IrO₂Cl₂⁺ → O⁺ + IrOCl₂ in the gas phase was studied in ωB97M-V//ωB97X-D3(BJ) (remark: not checked against measurements; unsure, as CCSD(T) disagrees), where its reaction energy for dissociation at 0 K equals 6.61 eV.
Within ωB97M-V//ωB97X-D3(BJ), the gas-phase dissociation GeH(vinyl)⁻ → Ge(vinyl) + H⁻ (remark: not checked against measurements) is found to have a reaction energy for dissociation at 0 K of 3.10 eV.
the gas-phase reaction FeI₂(CO)₃⁻ → FeI(CO)₃ + I⁻ was studied in ωB97M-V//ωB97X-D3(BJ) (remark: not checked against measurements; a ground state's spin is unsure), where its reaction energy for dissociation at 0 K equals 1.85 eV.
Within ωB97M-V//ωB97X-D3(BJ), the gas-phase reaction CuFCl⁻ → CuCl + F⁻ (remark: not checked against measurements) is found to have a reaction energy for dissociation at 0 K of 3.79 eV.